First-principles data

formula  system  theory  remark  result
α-quartz SiO2(10-10) surface with 7.6 vicinal Si-OH groups per nm²  etch step (*O)3Si(OH) + HF(g) + H2O(g) → (*O)2SiF(OH) + *OH + H2O(g) (HF breaking the Si-O back bond, with H2O as the proton's relay), 1.31 nm² surface cell  rev-vdW-DF2//r²SCAN+rVV10  r2SCAN+rVV10 missed its lab check on barriers; a higher saddle may lie on the way  E(TS) − E(adsorbed reactants) 1.96 eV; energy of the transition state with respect to the infinitely separated reactants 0.61 eV; Ea,rev (from adsorbed products) 0.67 eV
Ge(100)-2×1 with each dimer capped by one OH and one H and all OH aligned along one side of the row  etch step (*Ge)2(*GeH)Ge(OH) + HF(g) + HF(g) → (*Ge)2(*GeH)GeF + HF(g) + H2O(g) (HF replacing OH, with a second HF as the proton's relay), the Ge whose 1.80 Å bond is severed, initially bonded to O (1.80 Å) and Ge (2.44, 2.45, 2.52 Å), simulation cell of 1.28 nm²  r²SCAN+rVV10  this method missed its lab check on barriers  E(TS) − E(adsorbed reactants) 0.62 eV; energy of the transition state with respect to the infinitely separated reactants -1.08 eV; Ea,rev (from adsorbed products) 0.25 eV; overall barrier height (greatest energy of any state above any preceding one, desorption steps included) 1.43 eV